First-principles data

We ran PBEsol on CsRb2Au3Bi2 [R-3m, no. 166] and found that its K_0 is 19 GPa.